| compound | symmetry | case | theory | remark | result |
|---|---|---|---|---|---|
| Ag2SnTe3 | Cc, no. 9 | sulfur incorporated on the tellurium sublattice (site 3 of 3), substituted fraction x = 1/18 | r²SCAN | - | substitution energy E_sub -0.22 eV |
| Sc3NiAu2 | P-3m1, no. 164 | platinum incorporated on the gold sublattice (site 3 of 3), 8.33% Pt doping | r2SCAN+SOC | - | DOS near E_F (about ±0.4 eV) 0.658 states/eV per atom |
| BiSb3S8 | Cm, no. 8 | - | rev-vdW-DF2 | - | CBM effective mass 0.33 m_e |
| Ba2AuO4 | I4/mmm, no. 139 | (001) surface, film thickness 12.9 Å | HSE12s | - | computed band gap E_g 0.00 eV |
| CaZn | Pm-3m, no. 221 | (101) surface, film thickness 10.2 Å | HSE | doubtful: it includes the strain energy of another functional's geometry | E_surf 0.68 J m-2 |
| BiInO3 | Pnma, no. 62 | (001) surface, film thickness 8.4 Å | r2SCAN+rVV10 | - | E_vac − E_CBM 2.76 eV |
| Ti3AgTe6 | R-3, no. 148 | (10-10) surface, film thickness 7.6 Å | HSE | - | DOS near E_F (about ±0.2 eV) 0.401 states/eV per atom |
| In2PAs | Pmn21, no. 31 | - | revTPSS | doubtful: it includes the strain energy of another functional's geometry | ΔE_f -0.16 eV/atom |
| HfZr2 | P6/mmm, no. 191 | (10-11) surface, film thickness 10.0 Å | HSE | - | DOS near E_F (about ±0.2 eV) 0.997 states/eV per atom |
| CdZn4S3Te2 | Imm2 | - | r2SCAN+D3(BJ) | doubtful: it includes the strain energy of another functional's geometry | ΔE_f -0.74 eV/atom |
| Ca2FeIrO6 | C2/m | - | HSE | not the ground state | DOS near E_F (about ±0.4 eV) 0.061 states/eV per atom; spin polarization ratio near the Fermi energy -40.12 %; highest spin moment of any atom 4.112 μ_B |
| YScNb2O8 | C2, no. 5 | - | DD-r2SCANH | - | computed maximum gap around the Fermi energy 5.523 eV; computed ε(lowest unoccupied) − ε(highest occupied) 5.523 eV |